fcc Ar (Fm3̄m, no. 225) (P = 1.5 GPa) was studied in LDA (remark: doubtful: the pseudopotential, basis or grid may have caused an error), where its volume equals 26 Å³/atom.
Within PBEsol, V₂CuSi (Ama2, no. 40) (fixed V₂CuGa cell) (remark: doubtful) is found to have a density of states within about 0.2 eV of the Fermi level of 0.888 states/eV per atom.
In₂CoNiSn₂ (R3m, no. 160) (biaxially strained by +1.6% in the (112̄0) plane) was studied in r2SCAN, where its volume equals 20 Å³/atom.
Cr₂Rh₃ (I4/mmm, no. 139) was studied in WC, where its calculated band gap equals 0.0 eV.
ZrFeRhIn (F4̄3m, no. 216) was studied in r2SCAN, where its bulk modulus equals 178 GPa.
Within PBEsol+DMFT, K2RuH6 (P-3m1) is found to have a largest lasting moment of a d shell in the paramagnet of 0.022 μB and a largest instantaneous moment of a d shell of 1.318 μB.
Within LDA, 4H-ZnSe (P6₃mc, no. 186) (P63mc configuration 2 prior to optimization) (remark: doubtful: it includes the strain energy of another functional's geometry) is found to have a formation energy of -0.6 eV/atom. Experiment gives ZnSe (F-43m) a formation enthalpy of -163 kJ/mol (298 K).
Within PET-MAD-S 1.6+D3(BJ) (machine-learned potential), Sc₂Bi₂Sb₂Te₉ (Cm, no. 8) (remark: without LO-TO splitting) is found to have a highest zone-center phonon frequency of 220 cm-1.
BaSrZrTaO₆ (P4/nmm, no. 129) was studied in r2SCAN-L, where its density of states within about 0.4 eV of the Fermi level equals 0.203 states/eV per atom.
Within RPA@r2SCAN, Zn₂BiSbO₆ (R3̄, no. 148) is found to have a formation energy of -1.5 eV/atom.
Within r2SCAN, Co₅Ni (Cmmm, no. 65) is found to have a net magnetic moment of 1.7 μB/atom.
Within LDA, Hf3InO (Cmcm) (remark: doubtful: it includes the strain energy of another functional's geometry) is found to have a formation energy of -1.3 eV/atom.